monoclinic BeSn2ZnTe4 (C2/m), biaxially strained by -3% in the (001) plane by PBEsol → near-Fermi-level density of states (DOS, window half-width ≈ 0.2 eV) 0.290 states/eV per atom, strain energy per atom 11.92 meV per atom, average in-plane stress (tensile positive) -2.593 GPa
rhombohedral Ti2ZnN (R-3m) by OFR2 → near-Fermi-level density of states (DOS, window half-width ≈ 0.2 eV) 0.646 states/eV per atom, Fermi-surface average of vF 2.955 10⁵ m/s
Ti3TaAl2C2 (P3m1), +1.5% biaxial strain in the (10-10) plane by r2SCAN → near-Fermi-level density of states (DOS, window half-width ≈ 0.2 eV) 0.346 states/eV per atom, strain energy per atom 6.827 meV per atom, average in-plane stress (tensile positive) 5.204 GPa
orthorhombic WIr2Co (Amm2) by HSE06 → near-Fermi-level density of states (DOS, window half-width ≈ 0.2 eV) 0.276 states/eV per atom, electron spin polarization in an energy window around EF 31.34 %, largest single-site spin moment (m_max) 2.014 μB
tetragonal Co2RhNi2Al5 (P4mm) by PBEsol (remark: doubtful) → near-Fermi-level density of states (DOS, window half-width ≈ 0.2 eV) 0.534 states/eV per atom, electron spin polarization in an energy window around EF -0.17 %, largest single-site spin moment (m_max) 0.336 μB
cubic MgZrPd2 (Fm-3m) by WC → near-Fermi-level density of states (DOS, window half-width ≈ 0.2 eV) 0.648 states/eV per atom, Fermi-surface average of vF 5.117 10⁵ m/s
rhombohedral Ti3MoC3N (R3m) by mBEEF → near-Fermi-level density of states (DOS, window half-width ≈ 0.2 eV) 0.365 states/eV per atom
tetragonal TaNb7 (I4/mmm) by OFR2 → near-Fermi-level density of states (DOS, window half-width ≈ 0.2 eV) 1.483 states/eV per atom
monoclinic HfMnSe4 (C2/m) by LDA → near-Fermi-level density of states (DOS, window half-width ≈ 0.2 eV) 0.365 states/eV per atom, electron spin polarization in an energy window around EF -8.84 %, largest single-site spin moment (m_max) 2.862 μB
tetragonal Hf4AgIn3 (I4/mmm), biaxially strained by +2% in the (100) plane by PBEsol → near-Fermi-level density of states (DOS, window half-width ≈ 0.2 eV) 0.771 states/eV per atom, strain energy per atom 6.912 meV per atom, average in-plane stress (tensile positive) 2.630 GPa
tetragonal Ni3Au2Zn3 (P-4m2), under uniaxial strain of +0.75% in the [001] direction by PBEsol → near-Fermi-level density of states (DOS, window half-width ≈ 0.2 eV) 0.403 states/eV per atom, strain energy per atom 0.250 meV per atom, uniaxial stress (tension positive) 0.741 GPa
orthorhombic SrPd2B2 (Fddd) by r2SCAN → near-Fermi-level density of states (DOS, window half-width ≈ 0.2 eV) 0.418 states/eV per atom